Simulation summary

an isolated slab with 6 metal-atom layers built from bulk P21/c Hf0.5Zr0.5O2 in the (010) orientation (alternating Hf/Zr planes, under -1.5% in-plane biaxial strain, no adsorbates) was studied in r²SCAN+rVV10 (remark: not checked against measurements), where its σ11 for bulk material strained to match the film (axis 1 along the 5.03 Å in-plane cell edge, tension positive) equals -4.22 GPa, its yy component of the bulk stress tensor at equal strain (x along the 5.03 Å cell vector, z along the film normal, positive for tension) equals -3.52 GPa, its absolute value of the bulk shear stress τxy at the film's strain (x along the 5.03 Å lattice vector, z along the film normal) equals 1.37 GPa, its surface stress σs parallel to the 5.03 Å side of the cell (+ tensile, − compressive) equals -0.55 N/m, its transverse surface stress (90° to the 5.03 Å cell axis, tensile > 0) equals 2.37 N/m and its shear surface stress along the 5.03 Å cell edge (absolute value) equals 0.33 N/m.